Calculated properties

1. 1T-hafnium(IV) sulfide [P-3m1, no. 164], B replacing S: DFT-HSE06 (remark: a charge may not be stable; a further charge may be stable) lowest stable net charge -2 e
2. amorphous In-Zn oxide (In:Zn = 1:3), Zn atom (neighbours O at 1.94, 2.00 and 2.04 Å; H at 1.58 Å; nearest metal Zn at 2.95 Å; 1.58 Å from the defect) at interstitial H (charge -1; as H on metal; nearest metals Zn at 1.6 Å, In at 1.9 Å, Zn at 2.4 Å, Zn at 3.1 Å and Zn at 3.4 Å): DFT-r2SCAN (remark: such values missed their lab check; a learned potential made the glass; usually not the lowest form at this charge; the sign means little, as η is near 1) ⁶⁷Zn NQCC (C_Q) 15.5 MHz, asymmetry parameter of the nuclear quadrupole interaction 0.92
3. 4H-carborundum [P63mc, no. 186], Re replacing C, 4H, C k site, +3 charge state, off-center Re: r²SCAN + T-matrix (remark: not checked against measurements; the defect's scattering is probably a little low; a charged defect's resonance can depend on the cell's size) frequency of the lowest phonon-scattering resonance, sharp or broad, determined from scattering phase shifts 3.1 THz
4. wurtzite Zn0.67Mg0.33O doped with Ga (4.17% of cation sites), charge-compensated by cation vacancies (2.08% of cation sites), no applied stress, one SQS realization with cell contents Zn29Mg16Ga2O48: DFT-PBEsol (remark: not checked against measurements) κ⊥ (static, perpendicular to c, fixed strain) 8.04, c-axis static dielectric constant, strain-clamped 9.37
5. 2H-molybdenum(IV) selenide, Au replacing Mo: r²SCAN+rVV10 with HSE06 band edges (remark: a further charge may be stable) max. stable charge state q 1 e, lowest stable net charge -1 e
6. rhombohedral dibismuth triselenide [R-3m, no. 166], Br replacing Se, at the 6c position, 3 × Bi at ⟨d⟩ = 2.85 Å, Δμ = 0 for every species exchanged, relative to its elemental phase: rev-vdW-DF2 with HSE06 band edges (remark: not checked against measurements) defect formation energy E^f for a mid-gap Fermi level -0.47 eV, stable charge state q at midgap EF 1 e
7. parallel two-layer stack with HfS2 (AbC) below and MgCl2 (BcA) above, stacking notation starts at the bottom, capitals mark anions, common in-plane lattice imposed on the layers: DFT (LDA) (remark: not checked against measurements) stacking energy relative to AbC AbC 10.98 meV per unit cell, interlayer spacing d (between the facing atomic planes) 3.015 angstrom, electrostatic potential of the top vacuum region relative to the bottom one 67.4 mV, ω_shear (rigid layers) 14.5 cm⁻¹, ω_LBM (rigid layers) 37.9 cm⁻¹
8. the reaction Rh(CH2CHCHCH2)* + O* → Rh(CH2CHCHCH)* + OH* on Rh(100): RPBE//rev-vdW-DF2 ΔE‡ from the separately adsorbed reactants 1.27 eV
9. clean β-Si3N4(0001) surface, surface Si atom (bonded to 3 N, and to Cl of the adsorbate; 0.1 Å below the adsorbate-free surface's top heavy atom) beside the adsorbed product of the step SiCl3* → SiCl2* + Cl* (earlier: Si2Cl6 dissociates at its bond to SiCl3; SiCl3 = trichlorosilyl), θ = 0.67 nm⁻²: r²SCAN on r²SCAN+rVV10 geometries (remark: the surface is metastable, as it has a lower form; the product may have lower forms) Si Bader charge (ground state) 3.02 e, Bader charge on Si in the core-hole state, including the charge of the hole 2.83 e
10. AlN (aluminium nitride), B replacing Al next to a vacant Al site, charge -1, spin 1, about C1 symmetry, nucleus: Al with 4 N at 1.87 to 1.93 Å, 3.02 Å from the atom with the most spin: DFT-HSE06 (remark: the isotropic part lacks core polarization) isotropic component of the aluminum-27 hyperfine interaction -14.6 MHz, ²⁷Al anisotropic hyperfine constant b (A∥ = a + 2b) 0.49 MHz
11. interstitial C near the interface of SiO2 on 4H-SiC(11-20), 2.5 Å into the amorphous SiO2 from interface 2, bonded to 2 O + 1 Si at charge +2, bonded to 2 O + 1 Si at charge -2: DFT-HSE06 (remark: one site in one model; includes a wider rearrangement of the stack; its rebonding leaves an atom further out short of a bond; the defect moves or rebonds away from this site; not converged with the cell's size; this method missed its lab check) effective correlation energy U for defect charge q = +1 1.18 eV
12. hexagonal La2O3 [P-3m1], Hf on La's site next to N on O's site, charge +1, spin 1/2, on the O site with 6 La at a mean 2.73 Å, about C1 symmetry, nucleus: La with 7 O at 2.35 to 2.85 Å, 4.83 Å from the atom with the most spin: DFT-HSE06 (remark: this charge is never the stable one; the isotropic part lacks core polarization) ¹³⁹La isotropic hyperfine coupling constant 9.53 MHz, lanthanum-139 axial hyperfine parameter b (with A∥ = a + 2b) 1.54 MHz
13. C2H2 adsorbed on Si-terminated NiSi2(111) with 15.6 × 10¹⁴ atoms/cm² of predeposited Si, surface cell area 1.15 nm²: rev-vdW-DF2 (remark: the surface itself rearranges; the layer rearranges into a lower form than its reference) minimum adsorbate–surface C–Si distance 1.89 angstrom, intramolecular C–H bond length of the adsorbed species 1.10 angstrom, C-C bond length of the adsorbed species 1.36 angstrom
14. clean (110) facet of GaAs, etch step *AsH2 + *AsH → *As + AsH3(g) (AsH3 forming from AsH2 and a neighbouring AsH; once the site has reacted with 3 HCl), 1.35 nm² surface cell: HSE06-D3(BJ)//r²SCAN+rVV10 (remark: not checked against measurements; a better way to the gas may need less; the initial surface may have a lower form) overall activation barrier including desorption (largest uphill energy difference from any state to a later one) 2.23 eV
15. additional Ti atom in F-doped silica glass (SiOF) with 7% F, in the 0 charge state, mean over the most stable site of each cell: r²SCAN+rVV10 on r²SCAN geometries (remark: not checked against measurements; the glass is a bond-switching model) solution energy relative to bulk Ti 2.02 eV, solution energy relative to a free titanium atom -2.86 eV
16. romarchite (tin(II) oxide), H interstitial defect, charge +1, C1 but nearly Cs symmetry, local vibrational mode: the 2nd highest of 3, a bend or wag of H across its bond to O: DFT-r2SCAN (remark: the structure may be metastable in r2SCAN) vibrational frequency in the harmonic approximation 1035 cm⁻¹, harmonic wavenumber with deuterium substituted for the hydrogen atom of the defect 740 cm⁻¹
17. SiH3CH3(ads) → SiH2CH3(ads) + H(ads) on Si-terminated tetragonal WSi2(112), N(CH3)2-precovered at 4.0 nm⁻², surface cell area 1.24 nm²: harmonic transition-state theory on rev-vdW-DF2 (remark: this method missed its lab check on clean surfaces' barriers) lg(k_fwd/s⁻¹) at 200 °C 1.1, lg(k_fwd/s⁻¹) at 300 °C 2.8, lg(k_fwd/s⁻¹) at 400 °C 4.0, log10 of the backward rate constant in site⁻¹ s⁻¹ at 300 °C and unit coverages -0.3, log10 of the reactive sticking probability at 300 °C, assuming no blocking by the layer -10.0
18. amorphous HfO2 on monolayer MoS2, S atom (bonded to 3 Mo at 2.35 to 2.37 Å; 3.1 Å from the defect's centre; 1.5 Å into the monolayer MoS2 from the other interface) at an S vacancy (charge -2; spin moment 2 μB; 1.5 Å into the monolayer MoS2 from the interface) in a stack: r²SCAN ΔSCF on HSE06+D3(BJ) geometries (remark: atoms' shifts narrowly missed their lab check; one small model of the interface; the mean of any spin-split line) XPS binding-energy shift of S 2p from the same atom's defect-free value -0.87 eV
19. monoclinic zirconium(IV) oxide [P21/c, no. 14], Ga replacing Zr, total magnetic moment 3 μB for q = +2 and 2 μB for q = +1: DFT-HSE06 (remark: the same atoms are lower as another defect; such values missed their lab check) effective vibrational quantum ħΩ at charge +2 along the generalized coordinate Q between charge states +2 and +1 34 meV, energy released on relaxing charge state +1 from the equilibrium geometry of charge state +2 to its own 1.18 eV, HR factor, q = +1, starting at the q = +2 geometry 28, effective vibrational quantum ħΩ at charge +1 along the generalized coordinate Q between charge states +2 and +1 37 meV, luminescence band width at 0 K for capture of an electron by the defect with charge +2 0.54 eV
20. amorphous In-Ga-Zn oxide (In:Ga:Zn = 3:2:1), In atom (bonded to 6 O; 3.81 Å from the defect) at an O vacancy (charge +2; the missing O was bonded to 4 In; nearest metals In at 2.4 Å, In at 2.4 Å, In at 2.6 Å, In at 2.7 Å and Ga at 3.3 Å): HSE06 on r²SCAN geometries (remark: such values missed their lab check, which had only other elements; a learned potential made the glass; includes a lasting rearrangement of the glass) quadrupole coupling constant C_Q of ¹¹⁵In -358 MHz
21. reaction SiH3CH3* → CH3* + SiH3* on Si-terminated MnP-type RhSi(011) (axes b < a < c) precovered with 8.8 Cl per nm², surface cell area 1.58 nm²: harmonic transition-state theory on optB88-vdW//rev-vdW-DF2 (remark: the same calculation in rev-vdW-DF2 missed its lab check on clean surfaces' barriers; a pose with a barely broken bond is lower; an adsorbed state may be short-lived; the saddle has no imaginary mode on a rigid slab) lg(k_fwd/s⁻¹) at 200 °C -1.0, lg(k_fwd/s⁻¹) at 300 °C 0.8, lg(k_fwd/s⁻¹) at 400 °C 2.2
22. Ni2Al3 [P-3m1, no. 164], P bound to the Al vacancy, lowest-energy Al site, P coordinated by 5 Ni and 6 Al: DFT-r2SCAN shortest P-Ni interatomic distance 2.35 angstrom, shortest P-Al interatomic distance 2.75 angstrom, off-center displacement of P from the vacancy at the nearest ideal Al site 0.01 angstrom
23. metal-ferroelectric-metal stack of (001)-oriented P4mm PbTiO3 and Cu(001) electrodes at zero bias, 16 cation-containing layers, TiO2/PbO lower/upper terminations, face-centred cubic Cu strained into registry with the film, atomically abrupt, monodomain, after spontaneous down-to-up polarization reversal: r²SCAN+rVV10 (remark: not checked against measurements; the electrode is strained by up to 8.7%) out-of-plane lattice strain in the center of the film relative to bulk under the same in-plane strain -1.5 %
24. Zn_In with added H near the a-HfO2/a-In2O3 interface, a-In2O3 side of interface 1, d = 3.1 Å: DFT-HSE06 (remark: one site in one model; includes a wider rearrangement of the stack; not checked against measurements) passivation energy with respect to molecular H2 for EF at midgap of amorphous In2O3 (exothermic < 0) -2.85 eV
25. H2O* → OH* + H* on Cp-precovered Mo(321) (2.4 Cp/nm²), surface cell area 1.67 nm²: r²SCAN+rVV10//rev-vdW-DF2 (remark: the same calculation in rev-vdW-DF2 missed its lab check on clean surfaces' barriers; the layer has a lower arrangement that the search missed; the clean surface's cell may differ in width) ΔEa,app (covered − clean), with gas-phase reference states 0.29 eV
26. HfZrO4 [P21], Sr on Zr's site, an ordered alloy: DD-RSH-CAM shortest Sr–O bond length, q = 0 2.32 angstrom, displacement of Sr from the lattice site in charge state 0 0.07 angstrom, shortest Sr–O bond length, q = -2 2.26 angstrom, displacement of Sr from the lattice site in charge state -2 0.10 angstrom
27. amorphous Ga-Zn oxide (Ga:Zn = 1:5), O atom (bonded to 4 Zn at 1.95 to 2.06 Å) (the higher in coupling of 2 such), defect-free, quenched sample 6: r²SCAN with semicore states (remark: such values missed their lab check; a learned potential made the glass) ¹⁷O C_Q 2.55 MHz
28. Mn_4 on θ-TaN(0001) terminated by 1 ML NH at the next N sites, unreacted with the surface: DFT-PBEsol (remark: the same calculation in r2SCAN+rVV10 missed its lab check; rests on an intact structure that is metastable against reacting with the surface; an idealized termination) heaped or upright form energy, taken relative to the flat-lying form -0.49 eV
29. B3-type ZnS with Cd at 25% cation-site occupancy, no applied stress, one SQS realization with cell contents Zn36Cd12S48: DFT-r2SCAN (remark: not checked against measurements) relative energy with respect to the wurtzite phase -1.6 meV per formula unit
30. H3PO4 attack on a Si(OH)3-N(CH3)SiH3 cluster representing SiCN with Si–N bond rupture in aqueous medium, explicit solvation by 3 further H2O, 1 mol dm⁻³ etchant, by an associative mechanism: PBE0-D3(BJ)/SMD//B3LYP-D4 (remark: this method missed its lab check) relative Gibbs energy of the pre-reactive complex (25 °C, separated reactants as zero) 3.2 kJ mol⁻¹, G(TS1) − G(separated reactants) for Si–O formation at 25 °C 31.3 kJ mol⁻¹, free energy of the adduct intermediate relative to the isolated reactants at 25 °C 0.0 kJ mol⁻¹, free energy of the product complex with respect to the isolated reactants at 25 °C -60.5 kJ mol⁻¹
31. Rh(C2H4)2(ads) on (Al,Rh)-terminated RhAl(110) with AlCl(ads) already present at 5.9 nm⁻², surface cell area 1.01 nm²: rev-vdW-DF2 (remark: this method missed its lab check on clean surfaces) formation energy relative to Rh(s), CH4(g) and H2(g) 2.82 eV, change in adsorbate binding energy from the clean surface (positive = weakened, negative = strengthened) -0.40 eV
32. cyclo[CCH2CHCHCH](ads) on HfN(100), Hf/N-terminated: RPBE//rev-vdW-DF2 (remark: the same calculation in rev-vdW-DF2 missed its lab check) formation energy ΔEf with respect to gaseous CH4 and H2 6.88 eV